Simulation summary

With PBEsol, we obtain for Zr2Tc (I4/mmm) a calculated band gap of 0.00 eV.